{"formula": "Pt7Sb", "sg": "Fm-3m", "xc": "DFT (r2SCAN)", "wavelength (dip in reflectance) [nm]": 420, "reflectance (dip in reflectance) [%]": 54}
{"formula": "monoclinic Cs2BaCeSe4", "sg": "P2/m, #10", "xc": "r²SCAN+rVV10", "energy of formation [eV per atom]": -1.88}
{"formula": "orthorhombic La8AgIn2", "sg": "Immm, #71", "xc": "DFT (r2SCAN)", "energy of formation [eV per atom]": -0.28}
{"formula": "orthorhombic Sc3BC3", "sg": "Cmcm, #63", "xc": "DFT (r2SCAN)", "states at the Fermi level [per eV per atom]": 0.17}
{"formula": "rhombohedral CoCr(BO3)2", "sg": "R-3, #148", "xc": "r²SCAN+U", "quadrupole coupling size (Cr) [MHz]": 4.98, "highest NQR line (Cr) [MHz]": 2.49, "field gradient Vzz (B) [×10²¹ V/m²]": 2.81, "field gradient's asymmetry (B)": 0.00, "quadrupole coupling size (B) [MHz]": 2.76, "highest NQR line (B) [MHz]": 1.38}
{"formula": "orthorhombic Y-114 (BaYCo4O7)", "sg": "Cmc2_1, #36", "xc": "r²SCAN+U", "mean electron mass [electron masses]": 17.00}
{"formula": "rhombohedral ErAu3Al7", "sg": "R-3c, #167", "xc": "DFT (r2SCAN)", "remark": "4f levels left out", "calculated band gap [eV]": 0.00}
{"formula": "hexagonal HfZrBiAs", "sg": "P-6m2, #187", "xc": "DFT (r2SCAN)", "nearest neighbours (Hf–As) [Å]": 2.66, "nearest neighbours (Zr–As) [Å]": 2.69, "nearest neighbours (Hf–Bi) [Å]": 3.01, "nearest neighbours (Zr–Bi) [Å]": 3.03}
{"formula": "tetragonal ZnCoON", "sg": "P4/nmm, #129", "xc": "DFT (r2SCAN)", "bulk over shear modulus": 3.52, "longitudinal sound speed [km/s]": 6.31, "transverse sound speed [km/s]": 2.86, "mean sound speed [km/s]": 3.23, "Debye temperature [K]": 422, "minimum lattice thermal conductivity [W/(m K)]": 1.3}
{"formula": "orthorhombic RbPtSi", "sg": "Cmce, #64", "xc": "DFT (r2SCAN)", "permittivity at 633 nm (ε1)": -3.8, "permittivity at 633 nm (ε2)": 8.3}
{"formula": "monoclinic sulfur (S)", "sg": "C2, #5", "xc": "r²SCAN+rVV10", "shear modulus [GPa]": 8.9, "Young's modulus [GPa]": 22.1, "Poisson ratio": 0.25, "density [g/cm³]": 2.12, "hydrostatic bulk modulus [GPa]": 11.5, "universal anisotropy index": 2.6, "experimental value": "S (Fddd): Young's modulus 19.5 GPa, density 2 g/cm³ (293 K); S (amorphous, glassy): Poisson's ratio 0.379 (273 K); S (orthorhombic, Fddd): shear modulus 5.3 GPa (single crystal, 298 K, isotropic aggregate value), bulk modulus 7.7 GPa"}
{"formula": "orthorhombic Ca8In2Bi", "sg": "Immm, #71", "xc": "DFT (r2SCAN)", "energy of formation [eV per atom]": -0.42}
{"formula": "orthorhombic NbPN3", "sg": "Amm2, #38", "xc": "DFT (r2SCAN)", "plasma frequency [eV]": 2.11, "rms Fermi velocity [×10⁵ m/s]": 4.06, "resistivity times mean free path [×10⁻¹⁶ Ω m²]": 45.6, "lowest plasma frequency [eV]": 0.64, "highest plasma frequency [eV]": 3.52, "resistivity times mean free path along best axis [×10⁻¹⁶ Ω m²]": 16.5}
{"formula": "orthorhombic MgRuSi2", "sg": "Cmcm, #63", "xc": "DFT (r2SCAN)", "energy of formation [eV per atom]": -0.41}
{"formula": "monoclinic C2H12FN6O3P", "sg": "Cm, #8", "xc": "r²SCAN+rVV10", "calculated least direct gap [eV]": 5.47}
{"formula": "RbCuZrS3", "sg": "Cmcm", "xc": "DFT (r2SCAN)", "mean Bader basin volume (Rb) [Å³]": 26.5, "mean Bader basin volume (Cu) [Å³]": 12.7, "mean Bader basin volume (Zr) [Å³]": 12.5, "mean Bader basin volume (S) [Å³]": 28.3}